{"formula": "As2La4O4S5", "sg": "P1", "xc": "r²SCAN + SOC", "σ/τ in the direction of maximum conductivity at zero doping and T = 900 K [×10¹⁸ per Ω m s]": 7.3e-05, "undoped σ/τ along the second-best conducting axis at 900 K [×10¹⁸ per Ω m s]": 1.3e-05, "undoped electrical conductivity normalised by relaxation time τ (third principal axis, 900 K) [×10¹⁸ per Ω m s]": 3.2e-06}
{"formula": "zinc telluride (ZnTe)", "sg": "P6_3mc", "xc": "r²SCAN + SOC", "undoped electrical conductivity over relaxation time along the c axis at 900 K [×10¹⁸ per Ω m s]": 0.00015}
{"formula": "Bi4SnTe7", "sg": "P-3m1", "xc": "HSE06 + SOC", "undoped electrical conductivity over relaxation time along the c axis at 300 K [×10¹⁸ per Ω m s]": 0.29, "undoped electrical conductivity over relaxation time along the c axis at 600 K [×10¹⁸ per Ω m s]": 0.98, "undoped electrical conductivity over relaxation time along the c axis at 900 K [×10¹⁸ per Ω m s]": 1.7}
{"formula": "Ge7Si25", "sg": "P1", "xc": "r²SCAN + SOC", "remark": "The undoped crystal's own electrons and holes change the coefficient by 10 μV/K or more up to 10¹⁹ per cm³ at 900 K, and the second set's often at heavier doping and lower temperature too. Those values hang on the gap, and on giving electrons and holes the same relaxation time. r2SCAN usually makes a gap too narrow. HSE06 gives these bands a gap of 1.04 eV", "σ/τ in the direction of maximum conductivity at zero doping and T = 300 K [×10¹⁸ per Ω m s]": 3.9e-06, "undoped σ/τ along the second-best conducting axis at 300 K [×10¹⁸ per Ω m s]": 3.9e-06}
{"formula": "Ba8Bi4H2O", "sg": "I4/mmm", "xc": "r²SCAN + SOC", "remark": "The undoped crystal's own electrons and holes change the coefficient by 10 μV/K or more up to 10¹⁸ per cm³ at 600 K and up to 10¹⁹ at 900 K, and the second set's often at heavier doping and lower temperature too. Those values hang on the gap, and on giving electrons and holes the same relaxation time. r2SCAN usually makes a gap too narrow", "undoped electrical conductivity over relaxation time along the c axis at 300 K [×10¹⁸ per Ω m s]": 7.9e-05, "undoped electrical conductivity over relaxation time along the c axis at 600 K [×10¹⁸ per Ω m s]": 0.0036, "undoped electrical conductivity over relaxation time along the c axis at 900 K [×10¹⁸ per Ω m s]": 0.021}
{"formula": "AgO8V3", "sg": "P2_1/m", "xc": "HSE06 + SOC", "σ/τ in the direction of maximum conductivity at zero doping and T = 900 K [×10¹⁸ per Ω m s]": 0.00012, "undoped σ/τ along the second-best conducting axis at 900 K [×10¹⁸ per Ω m s]": 1.6e-05, "undoped electrical conductivity normalised by relaxation time τ (third principal axis, 900 K) [×10¹⁸ per Ω m s]": 7.3e-06}
{"formula": "Ba3Te2Se", "sg": "P-3m1", "xc": "HSE06 + SOC", "intrinsic a-axis conductivity per unit relaxation time (σa/τ) at T = 900 K [×10¹⁸ per Ω m s]": 2.1e-05, "undoped electrical conductivity over relaxation time along the c axis at 900 K [×10¹⁸ per Ω m s]": 1.7e-05}
{"formula": "BaS5Sn2", "sg": "Pccn", "xc": "r²SCAN + SOC", "intrinsic a-axis conductivity per unit relaxation time (σa/τ) at T = 900 K [×10¹⁸ per Ω m s]": 3.2e-05, "relaxation-time-normalized electrical conductivity of the undoped crystal parallel to the b axis at 900 K [×10¹⁸ per Ω m s]": 3.8e-05, "undoped electrical conductivity over relaxation time along the c axis at 900 K [×10¹⁸ per Ω m s]": 1.3e-05}